Simulation summary

| compound | space group | case | method | result |
|---|---|---|---|---|
| NbNiS<sub>4</sub> | P-6m2 | (0001)-plane biaxial strain: +2.4%, cell clamped out of plane | PBE+D3(BJ) | electronic DOS in a window of about ±0.2 eV centered on the Fermi energy 0.537 states/eV per atom; strain energy 12.50 meV/atom; average in-plane normal stress (+ tensile, − compressive) 4.804 GPa |
| SrAu2As2 | P4/nmm | - | SCAN | electronic DOS in a window of about ±0.2 eV centered on the Fermi energy 0.340 states/eV per atom |
| CuAuO2 | R-3m | - | RPBE | electronic DOS in a window of about ±0.2 eV centered on the Fermi energy 0.538 states/eV per atom; average Fermi velocity 2.974 10⁵ m/s |
| AlIrTa<sub>2</sub> | Pmmm | - | DFT (PBE) | electronic DOS in a window of about ±0.2 eV centered on the Fermi energy 0.630 states/eV per atom; average Fermi velocity 4.135 10⁵ m/s |